Formula  Symmetry  Functional  Isotropic Eliashberg Tc with SOC [K]
C15 HfW2  -  isotropic Eliashberg theory in PBEsol, with spin-orbit coupling  0.0
tetragonal BiSc2O2  I4/mmm  isotropic Eliashberg theory in PBEsol, with spin-orbit coupling  0.3